(0001)-oriented 4H-SiC in which every outermost silicon atom carries one hydrogen atom, etch step (*C)SiF3 + HF(g) → *CH + SiF4(g) (HF breaking the last Si-C back bond; once the site has reacted with 2 HF), A_cell = 0.98 nm² by r²SCAN+rVV10 (remark: on the hexagonally stacked one of this polytype's two terraces; other bonds change too; the saddle covers only a later part of the step) → difference in outward supercell dipole between the transition state and the starting surface (TS minus surface) -0.63 e Å
monoclinic zirconium oxide, Ca-on-Zr substitution (Ca_Zr), charge -1, spin 1/2, about C1 symmetry, nucleus: Ca with 7 O at 2.21 to 2.42 Å, part of the defect, 2.28 Å from the atom with the most spin by DD-PBE0 on HSE06 geometries (remark: this charge is never the stable one; the isotropic part lacks core polarization) → ⁴³Ca Fermi-contact hyperfine constant 2.59 MHz, anisotropic ⁴³Ca hyperfine constant b (A∥ = a + 2b) -0.12 MHz
Ti (P63/mmc), free-standing 0.61 nm diameter [2-1-10] nanowire, 5 atoms per repeat, 300 K, current along the wire by DFT (r2SCAN) (remark: not checked against measurements; partly reconstructed from the ideal cut; magnetic here, unlike the bulk, perhaps spuriously; a lower magnetic state may have been missed) → ballistic conductance for a Fermi level shift of -0.2 eV 3.19 G₀, ballistic conductance for a Fermi level shift of -0.1 eV 3.03 G₀, ballistic conductance for a Fermi level shift of +0.1 eV 2.90 G₀, ballistic conductance for a Fermi level shift of +0.2 eV 3.36 G₀
sigma-5 (210)[001] symmetric tilt grain boundary in fcc Cu with Re impurity, area per solute atom of 0.86 nm² by DFT (PBEsol) (remark: only its sign in r2SCAN was checked against measurements) → Δ(2γ_int) per solute atom in the Rice-Wang model, solute at its most stable site on either fracture surface (negative = embrittling) -0.17 eV
bare Pd(111) surface, ordered monolayer of the carboxylic acid C11H5F17O2 (R-COOH → RCOO* + ½ H2, R = 1H,1H,2H,2H-perfluorodecyl), Γ = 3.05 molecules nm⁻², 1/cell by rev-vdW-DF2 (remark: this kind of calculation missed its lab check; r2SCAN+rVV10's magnetism here may be an artefact; such changes were mostly too negative) → work function shift ΔΦ on coating 0.58 eV
reaction Al(CH3)3* → Al(CH3)2* + CH3* on Al-terminated RuAl(100) precovered with 2.5 (EtCp) per nm², slab cell with a surface area of 1.61 nm² by optB88-vdW//rev-vdW-DF2 (remark: the same calculation in rev-vdW-DF2 missed its lab check on clean surfaces' barriers; the layer rearranges into a higher form than its reference, and a lower one may exist; an adsorbed state may be short-lived; the barrier may be far too high, as the path may not begin at the reactant's lowest pose; the saddle has no imaginary mode on a rigid slab; the search may have missed a lower arrangement of the layer) → activation barrier for the back reaction starting from separately adsorbed products 0.34 eV
BN (F-43m), S on N's site next to interstitial H, charge +1, spin 1/2, about Cs symmetry, nucleus: B with 1 H at 1.34 Å, 2 N at 1.46 Å and 1 S at 1.72 Å, with the most spin by hybrid DFT (HSE06) (remark: this charge is never the stable one; in a test radical the isotropic part was over 25% off the all-electron value) → ¹¹B isotropic HFCC 53.3 MHz, axial part b of the boron-11 hyperfine tensor (where A∥ = a + 2b) 44.3 MHz
sapphire (aluminium oxide), Ca–Cu defect pair (Ca_Al–Cu_i), charge -1, spin 1/2, about C3 symmetry, nucleus: O with 4 Al at 1.83 to 2.02 Å, 4.82 Å from the atom with the most spin, mean of 3 alike by r²SCAN on HSE06 geometries (remark: this charge is never the stable one) → ¹⁷O nuclear quadrupole coupling e²Qq/h 2.02 MHz, local spin population from Voronoi analysis 0.002 electrons
interstitial H in amorphous In-Sn oxide (In:Sn = 5:1), 155-atom sample no. 1 by HISS + transition-state theory with r²SCAN prefactors (remark: a learned potential made the glass; the activation energy is too high, to judge by measurements on In-Ga-Zn oxides) → log10 of the defect diffusion coefficient in cm²/s for charge state +1 at 100 °C -21.6, log10 of the defect diffusion coefficient in cm²/s for charge state +1 at 200 °C -17.4, log10 of the defect diffusion coefficient in cm²/s for charge state +1 at 300 °C -14.7, log10 of the defect diffusion coefficient in cm²/s for charge state +1 at 400 °C -12.7
oxygen vacancy in amorphous In–Si–Zn–O (In:Si:Zn = 3:1:2), 3 sites averaged, 2 In and 1 Zn around the O site by hybrid DFT (HSE06) (remark: a learned potential made the glass; probably too shallow; leaves out levels buried in the valence band; some of its traps are shallow in r2SCAN, and may ionise in a larger cell) → filled Kohn-Sham defect level relative to the conduction band minimum, charge 0 -1.14 eV
elemental silicon-I, Au–Sn defect pair (Au_Si–Sn_Si), net spin moment: 1 μB for charge 0, 0 μB for charge -1 by HISS (remark: such barriers missed their lab check, and real ones can be far lower) → Eb (Marcus), electron capture, q = 0 0.18 eV, Eb (Marcus), hole capture, q = -1 0.97 eV
N2H4 on the bare In2O3(111) surface, bixbyite structure, adsorbed as the whole molecule, 0.56 per square nanometre by r²SCAN+rVV10 → closest bonding distance of adsorbate N to surface In 2.44 Å, largest change in d(N–N) from the free to the adsorbed molecule 0.009 Å, largest change in N-H bond length on adsorption 0.008 Å
amorphous As2Se3, reaction As-Se + HCl → As-Cl + H-Se of one molecule with one As-Se bond, at one 2.42 Å bond picked for a low transition state, with the attacked As bonded to 3 Se, and the leaving Se to 2 As at an angle of 105° to the bond by transition-state theory on r²SCAN+rVV10 (remark: not checked against measurements; a learned potential made the glass; the attacked bond doesn't fully break; no tunnelling or back reaction) → log₁₀(k0/s⁻¹) at 900 °C, with the zero-point term absorbed into the prefactor k0 12.8
HfAl2O5 in the amorphous state, one H2 molecule, at one cell's bottleneck, in a ring of 3 Al, 2 Hf and 5 O atoms, centred 1.59 Å from the nearest atom of the undisturbed glass, closest contact H to O 1.93 Å by transition-state theory on r²SCAN+rVV10 (remark: not checked against measurements; a learned potential made the glass; bonds of the glass change; for the intact gas, which may also react with the glass; uncertain by an order of magnitude or more; a real film may be far more permeable) → log10 of that cell's dilute-gas permeability in mol/(m s Pa) at 25 °C -48.1, log10 of that cell's dilute-gas permeability in mol/(m s Pa) at 200 °C -35.4, log10 of that cell's dilute-gas permeability in mol/(m s Pa) at 400 °C -28.9
wurtzite gallium(III) nitride (P6_3mc, hexagonal), Sc–Be defect pair (Sc_Ga–Be_i), charge +2, atom: Be with 3 N at 1.63 to 1.68 Å and 5 Ga at 2.24 to 2.57 Å, part of the defect by PBEsol ΔSCF on r²SCAN geometries (remark: such values missed their lab check, which had only other elements) → Be 1s core-level shift with respect to Be_Ga in the -1 charge state 2.41 eV
reaction Ti(NH3)Cp2* → Ti(NH2)Cp2* + H* on N/Ti-terminated TiN(100) by rev-vdW-DF2 (remark: the barrier may be far too high, as the path may not begin at the reactant's lowest pose) → length of the breaking N-H bond in the transition state 1.35 Å, absolute value of the transition-state imaginary frequency, frozen slab 1389 cm^-1, total net Bader charge of the adsorbed species in the TS geometry 0.11 e, zero-point energy correction to the forward activation energy -0.12 eV
gaseous iPr-fmd, name: the neutral radical of the N,N'-diisopropylformamidinato ligand by G0W0@ωB97X-D3(BJ)//ωB97X-D3(BJ) (remark: not checked against measurements) → BE of occupied level 7 (levels counted from the highest, degeneracies grouped) 12.2 eV, BE of occupied level 8 (levels counted from the highest, degeneracies grouped) 12.4 eV, BE of occupied level 9 (levels counted from the highest, degeneracies grouped) 12.8 eV, BE of occupied level 10 (levels counted from the highest, degeneracies grouped) 13.3 eV, BE of occupied level 11 (levels counted from the highest, degeneracies grouped) 13.7 eV, BE of occupied level 12 (levels counted from the highest, degeneracies grouped) 13.9 eV
clean β-Ga2O3(010), reaction GaCl3(DME)* + 3 H* (on O) → Ga vacancy holding 3 H + GaCl3(DME)(g) (DME = 1,2-dimethoxyethane) at a top Ga atom (originally bonded to 3 O), 1.37 nm² slab cell by RPBE//r²SCAN+rVV10 (remark: not checked against measurements; a state may be metastable; the surface is metastable, as it has a lower form) → E_des(etch product) 0.62 eV
isolated Ru adatom on the bare InP(110) surface, adsorbate–surface reactions permitted by rev-vdW-DF2 (remark: the same calculation in r2SCAN+rVV10 missed its lab check; it reacts with the surface, and a lower structure may well be missing) → energy required to remove the adatom from the surface to vacuum as a free atom 5.79 eV
the reaction cyclo[CH(SiCl3)CHCHCHCH]* → cyclo[CH(SiCl2)CHCHCHCH]* + Cl* on Si/Ti-terminated Ti5Si3(0001) by RPBE//rev-vdW-DF2 (remark: not checked against measurements; the program warned about an electronic state) → reaction energy at infinite separation of the adsorbed species -2.07 eV
2H-aluminium nitride, Be–Ti defect pair (Be_Al–Ti_Al), most stable configuration of each charge state by DFT (r2SCAN) (remark: not checked against measurements) → lowest principal value of the force dipole tensor at defect charge q = +1, Fermi level at the top of the valence band (positive when it dilates the crystal) -1.9 eV, P2 (principal elastic dipole components ordered P1 ≤ P2 ≤ P3, positive = expansive), q = +1, EF = E_VBM -1.6 eV, largest elastic dipole eigenvalue at charge +1, Fermi energy at the valence-band maximum (positive if the lattice expands) 6.5 eV
P-4m2 phase of GaAlAs2 in which silicon substitutes for 6.25% of the arsenic atoms (1.4×10²¹ dopants per cm³), chemically ordered alloy, periodic neutral impurities, r2SCAN lattice of the undoped host, spin-orbit coupling neglected by TASK on r²SCAN geometries (remark: not checked against measurements) → conduction band edge shift ΔEc on doping (lowest split level) 0.067 eV, spectral weight of the lowest CBM-derived level 50 %, shift with doping of the next-to-lowest level of the split conduction band minimum (CBM) 0.196 eV, spectral weight of the second-lowest level of the split conduction band edge 48 %
Y-doped tetragonal (P42/nmc) HfO2 with Y on 6.25% of cation sites and compensating vacancies on 1.56% of O sites, epitaxially strained to the (001) plane of the polar phase at +2% biaxial strain, in its own lowest-energy orientation, single Hf30Y2O63 SQS by HSE06 on r²SCAN+rVV10 geometries (remark: not checked against measurements; the tetragonal cell is distorted, and is tetragonal only on average) → calculated band-gap energy (counting any defect levels) 6.02 eV
hydroxyl-covered wurtzite-type ZnO(0001) bearing 5.6 bridge-bonded OH groups per square nanometer, intact adsorbed H2O2, areal coverage of 0.92 per square nanometer by r²SCAN on r²SCAN+rVV10 geometries (remark: the slab has an unscreened polarization field; at best metastable, as a reacted form is lower; a bond of the surface opens) → adsorbate-induced VL shift vs. the surface before adsorption 0.94 eV
solid La(C12H24N3)3 (C12H24N3 has SMILES CC(C)N=C([N-]C(C)C)N1CCCCC1), hypothetical molecular crystal, P-1, primitive cell containing 2 f.u., structure prototype: the Ce analog by r²SCAN+rVV10//rev-vdW-DF2 (remark: the same calculation in rev-vdW-DF2 missed its lab check on differences between like compounds) → static energy of sublimation ΔE_sub, phonons and molecular vibrations excluded 194.6 kJ/mol, ΔH_sub(298 K) estimated as ΔE_static − 2RT 189.7 kJ/mol
interstitial oxygen at the commensurate interface between C54-phase TiSi2(001) and nitrogen-terminated TiN(111), one solute per 1.38 nm² of interface, 7:19 surface-cell match, rotation angle 4.2°, TiN under -3.1% and -3.6% in-plane strain, a shortest, c longest by RPBE (remark: not checked against measurements; an idealized interface, with no sites tried inside the TiN) → lowest segregation energy relative to an interstitial site in bulk TiSi2 (negative = favored) -2.40 eV
Y2O3 in the amorphous state, one triplet O2 molecule, at the migration bottleneck of one glass model, centred 1.78 Å from the nearest atom before gas insertion, tightest contact 2.12 Å from guest O to host O by rev-vdW-DF2 on r²SCAN+rVV10 geometries (remark: not checked against measurements; a learned potential made the glass; bonds of the glass change; the search can miss sites where the gas takes an electron or reacts; for the intact gas, which may also react with the glass; the gas reacts beyond the saddle; the gas is partly an ion, which semilocal DFT favours; some of the gas's spin passes to the glass; a lower path may be missing; the top is approximate, as no saddle converged) → activation energy for permeation, from the gas phase to the top of the easiest path through the glass 2.79 eV
non-crystalline In–Ga–Zn oxide with [In]:[Ga]:[Zn] = 5:1:6, O atom (bonded to 1 In and 3 Zn; 3.08 Å from the defect) at an O vacancy (charge 0; the missing O was bonded to 3 In and 1 Zn; nearest metals Zn at 1.6 Å, In at 2.1 Å, In at 2.3 Å, In at 2.8 Å and In at 2.9 Å) by HSE06 on r²SCAN geometries (remark: such values missed their lab check; a learned potential made the glass) → C_Q (e²qQ/h) of ¹⁷O -2.80 MHz
nickel disilicide (NiSi2) (Fm-3m, cubic), He hopping between interstitial positions, the diffusing helium pushes a host silicon atom off its site and takes its place along the way by RPBE + harmonic transition-state theory on rescaled r²SCAN geometries and vibrations (remark: not checked against measurements; a lower path may have been missed) → log₁₀[D(100 °C)/(m² s⁻¹)] -44.7, log₁₀[D(400 °C)/(m² s⁻¹)] -27.1, log₁₀[D(800 °C)/(m² s⁻¹)] -18.9, Arrhenius activation energy Ea of diffusion at 400 °C 2.93 eV, log10 D0 (D0 in m²/s, T = 400 °C) -5.2
zinc-blende gallium(III) arsenide, Se–H defect pair (Se_As–H_i), charge +1, spin 1/2, about C3v symmetry, nucleus: As with 4 Ga at 2.42 to 2.46 Å, 3.63 Å from the atom with the most spin, mean of 3 alike by PBEsol on HSE06 geometries (remark: this charge is never the stable one; the isotropic part lacks core polarization; in a test radical the isotropic part was over 25% off the all-electron value) → ⁷⁵As isotropic hyperfine coupling constant a_iso 17.2 MHz, b(⁷⁵As) (anisotropic hf term, A∥ = a + 2b) 1.85 MHz
RhH(CO)4* + O* → RhH(CO)3* + CO2* on Rh(111) (10.2 O/nm² precoverage), slab cell with a surface area of 1.57 nm² by harmonic transition-state theory on r²SCAN+rVV10//rev-vdW-DF2 (remark: the same calculation in rev-vdW-DF2 missed its lab check on clean surfaces' barriers; it may split as it lands; the barrier may be too high, as the path starts above the reactants' lowest state; the slab's lower magnetic state isn't used; may be too fast, as any rise to the separated fragments isn't counted) → log10 of the site-normalized forward rate constant in s⁻¹ at unit coverages, 200 °C -8.2, log10 of the site-normalized forward rate constant in s⁻¹ at unit coverages, 300 °C -4.6, log10 of the site-normalized forward rate constant in s⁻¹ at unit coverages, 400 °C -2.0
CuAl (C2/m), interstitial H next to a vacancy of Cu, vacancy on the 4i Cu site whose nearest neighbor is Al at 2.49 Å, cell with β = 125° by DFT (r2SCAN) (remark: not checked against measurements) → ΔEf relative to the most stable H site (Cu-rich limit set by E_f = 0 for a native defect) 0.25 eV, ΔEf relative to the most stable H site (Al-rich limit set by E_f = 0 for a native defect) 0.00 eV, ΔEf relative to the most stable H site (midpoint chemical potentials) 0.02 eV